With OFR2, we obtain for GeAs2 (space group C2/m, monoclinic) a density of states within about 0.4 eV of the Fermi level of 0.424 states/eV per atom.

With DFT (PBEsol), we obtain for a substitutional Pd impurity at the Ru site (Pd_Ru) (site 3 of 4) in Ti2NbRu3 (space group P4/mmm, tetragonal) (doped with 16.7% palladium) a density of states within about 0.4 eV of the Fermi level of 0.864 states/eV per atom.

Calculations on a neutral vacancy on the Ta sublattice (V_Ta) (next to 8 Ta) in Ta3Mo (space group Fm-3m, cubic) (32-site supercell) with TPSS yield a density of states within about 0.4 eV of the Fermi level of 1.103 states/eV per atom.

With hybrid DFT (HSE06), we obtain for a substitutional O impurity at the N site (O_N) (site 2 of 2) in Al8C3N4 (space group R-3m, rhombohedral) (1/12 substitution) a density of states within about 0.4 eV of the Fermi level of 0.080 states/eV per atom.

Calculations on the neutral H interstitial (H_i) in CoSe (space group P-3m1, trigonal) (36-site supercell) with rVV10 yield a density of states within about 0.4 eV of the Fermi level of 1.032 states/eV per atom.

With DFT (PBEsol), we obtain for a neutral Si-on-Sn antisite (Si_Sn) (site 2 of 3) in ordered Sn0.375Ge0.25Si0.375 (space group P3m1, trigonal) (32-site supercell) a density of states within about 0.4 eV of the Fermi level of 0.197 states/eV per atom.

With DFT-LDA, we obtain for a substitutional Ta impurity at the Ti site (Ta_Ti) in TiWCoPt (space group Pmmm, orthorhombic) (1/8 substitution) a density of states within about 0.4 eV of the Fermi level of 0.887 states/eV per atom.

With rVV10, we obtain for a substitutional I impurity at the Se site (I_Se) (site 4 of 7) in NbW3Se7Te (space group P3m1, trigonal) (1/21 substitution) a density of states within about 0.4 eV of the Fermi level of 0.244 states/eV per atom.

Calculations on a neutral Ge-on-S antisite (Ge_S) (site 1 of 2) in La4GeAsS2 (space group P2/m, monoclinic) (32-site supercell) with r²SCAN+SOC yield a density of states within about 0.4 eV of the Fermi level of 0.234 states/eV per atom.

Calculations on a neutral As vacancy (site 2 of 2) in Y6As3TeS2 (space group C2/m) (36-atom cell) with DFT-LDA yield a density of states within about 0.4 eV of the Fermi level of 0.380 states/eV per atom.

Calculations on a neutral C vacancy (next to 1 Ge and 3 Si) in Ge5Si5C2 (space group P1) (24-atom cell) with DFT (r2SCAN) yield a density of states within about 0.4 eV of the Fermi level of 0.174 states/eV per atom.

Calculations on PtAg3 (space group Pm-3m) with TM yield a density of states within about 0.4 eV of the Fermi level of 0.330 states/eV per atom.